amorphous ternary oxide containing gallium and zinc in a mole ratio of 1 to 5, Zn atom (with a share of the trapped electrons; neighbours O at 1.99, 2.03 and 2.13 Å; nearest metal Ga at 2.47 Å; 2.48 Å from the defect) at interstitial H (charge -1; as a hydroxyl; nearest metals Zn at 2.4 Å, Ga at 2.4 Å, Zn at 2.5 Å, Zn at 2.7 Å and Zn at 2.7 Å) by LAK on r²SCAN geometries (remark: such values missed their lab check; a learned potential made the glass; metals trap two of the electrons, and in HSE06 such forms are almost never as stable as charge +1; includes a lasting rearrangement of the glass) → ⁶⁷Zn NMR quadrupolar coupling parameter C_Q -22.5 MHz, quadrupolar asymmetry parameter η_Q 0.51
amorphous In-Ga-Zn oxide (In:Ga:Zn = 2:1:3), Zn atom (bonded to 5 O at 1.95 to 2.43 Å), defect-free, quenched sample 7 by r²SCAN (remark: such values missed their lab check; a learned potential made the glass) → ⁶⁷Zn NMR quadrupolar coupling parameter C_Q -29.5 MHz, quadrupolar asymmetry parameter η_Q 0.30
amorphous ternary oxide containing gallium and zinc in a mole ratio of 1 to 2, Zn atom (bonded to 2 O; to 3 O without the defect; 1.44 Å from the defect) at an O vacancy (charge 0; the missing O was bonded to 4 Zn; nearest metals Zn at 1.4 Å, Zn at 1.4 Å, Zn at 1.7 Å, Zn at 3.1 Å and Zn at 3.4 Å) by r²SCAN (remark: such values missed their lab check; a learned potential made the glass) → ⁶⁷Zn NMR quadrupolar coupling parameter C_Q 40.0 MHz, quadrupolar asymmetry parameter η_Q 0.46
amorphous 2:1:2 indium-gallium-zinc oxide, Zn atom (with a share of the trapped electrons; neighbours O at 1.94, 1.99 and 2.09 Å; nearest metal Ga at 2.45 Å; 1.84 Å from the defect) at an O vacancy (charge 0; the missing O was bonded to 1 In, 1 Ga and 1 Zn; nearest metals Ga at 1.7 Å, Zn at 1.8 Å, Zn at 2.6 Å, In at 2.9 Å and Ga at 3.7 Å) by LAK on r²SCAN geometries (remark: such values missed their lab check; a learned potential made the glass; the sign means little, as η is near 1) → ⁶⁷Zn NMR quadrupolar coupling parameter C_Q 16.9 MHz, quadrupolar asymmetry parameter η_Q 0.90
amorphous ternary oxide containing gallium and zinc in a mole ratio of 1 to 1, Zn atom (bonded to 4 O at 1.89 to 2.06 Å), non-defective cell, melt-quench realization 8 by HSE06 on r²SCAN geometries (remark: such values missed their lab check; a learned potential made the glass) → ⁶⁷Zn NMR quadrupolar coupling parameter C_Q 15.9 MHz
amorphous In-Zn oxide (In:Zn = 1:5), Zn atom (with a share of the trapped electrons; neighbours O at 1.91 and 2.03 Å; nearest metal Zn at 2.34 Å; 2.6 Å from the defect) at interstitial H (charge -1; as a hydroxyl; nearest metals Zn at 2.3 Å, Zn at 2.3 Å, Zn at 2.6 Å, In at 2.6 Å and In at 2.6 Å) by r²SCAN (remark: such values missed their lab check; a learned potential made the glass; metals trap two of the electrons, and in HSE06 such forms are almost never as stable as charge +1) → ⁶⁷Zn NMR quadrupolar coupling parameter C_Q 44.4 MHz, quadrupolar asymmetry parameter η_Q 0.42
amorphous ternary oxide containing indium and zinc in a mole ratio of 1 to 1, Zn atom (bonded to 4 O at 1.97 to 1.99 Å), non-defective cell, melt-quench realization 7 by HSE06 on r²SCAN geometries (remark: such values missed their lab check; a learned potential made the glass) → ⁶⁷Zn NMR quadrupolar coupling parameter C_Q -16.0 MHz
amorphous 1:4:1 indium-gallium-zinc oxide, Zn atom (bonded to 5 O; 3.87 Å from the defect) at an O vacancy holding one H (charge -1; as H on metal; the missing O was bonded to 1 In and 2 Ga; nearest metals In at 1.7 Å, Ga at 1.9 Å, Ga at 1.9 Å, Ga at 3.2 Å and Ga at 3.6 Å) by r²SCAN (remark: such values missed their lab check; a learned potential made the glass; metals trap two of the electrons, and in HSE06 such forms are almost never as stable as charge +1) → ⁶⁷Zn NMR quadrupolar coupling parameter C_Q 18.3 MHz, quadrupolar asymmetry parameter η_Q 0.48
amorphous In-Ga-Zn oxide (In:Ga:Zn = 1:3:6), Zn atom (bonded to 5 O; to 4 O without the defect; 2.28 Å from the defect) at an O vacancy (charge +2; the missing O was bonded to 1 In and 3 Zn; nearest metals Zn at 2.2 Å, Zn at 2.2 Å, Zn at 2.3 Å, In at 2.4 Å and Zn at 3.0 Å) by HSE06 on r²SCAN geometries (remark: such values missed their lab check; a learned potential made the glass; includes a lasting rearrangement of the glass) → ⁶⁷Zn NMR quadrupolar coupling parameter C_Q 13.3 MHz
amorphous Ga-Zn oxide (Ga:Zn = 2:1), Zn atom (bonded to 4 O at 1.86 to 2.14 Å), defect-free, quenched sample 7 by HSE06 on r²SCAN geometries (remark: such values missed their lab check; a learned potential made the glass) → ⁶⁷Zn NMR quadrupolar coupling parameter C_Q -27.9 MHz
amorphous 5:1:6 indium-gallium-zinc oxide, Zn atom (bonded to 4 O; 2.63 Å from the defect) at interstitial H (charge -1; as H on metal; nearest metals In at 1.8 Å, Ga at 2.2 Å, Zn at 2.6 Å, Zn at 2.7 Å and Ga at 2.9 Å) by LAK on r²SCAN geometries (remark: such values missed their lab check; a learned potential made the glass; usually not the lowest form at this charge; the sign means little, as η is near 1) → ⁶⁷Zn NMR quadrupolar coupling parameter C_Q -20.1 MHz
amorphous 1:1:4 indium-gallium-zinc oxide, Zn atom (bonded to 5 O; 3.44 Å from the defect) at an O vacancy with one H 3.8 Å away (charge -1; as H on metal; the missing O was bonded to 1 In, 1 Ga and 2 Zn; the metals nearest to the vacant site are Zn at 1.6 Å, In at 1.6 Å, Zn at 2.1 Å, Zn at 2.4 Å and Ga at 2.9 Å) by r²SCAN (remark: such values missed their lab check; a learned potential made the glass; it may ionize in a larger cell; metals trap two of the electrons, and in HSE06 such forms are almost never as stable as charge +1; the sign means little, as η is near 1) → ⁶⁷Zn NMR quadrupolar coupling parameter C_Q 22.3 MHz, quadrupolar asymmetry parameter η_Q 0.92